Computed values

Formula, Space group, Case, Theory, Lattice constant a [Å], Lattice constant c [Å], Density [g/cm³], Mean distance to the nearest neighbour [Å], Shortest distance from Sc to its first shell of neighbours [Å], Longest distance from Sc to its first shell of neighbours [Å], experimental value
ScAgSe2, R3m, +3% uniaxial strain along [0001], r²SCAN, 3.885, 22.04, 5.373, 2.652, 2.682, 3.297, "unstrained ScAgSe2 (orthorhombic, AgErSe2 type, P212121): density 5.33 g/cm³ (X-ray density)"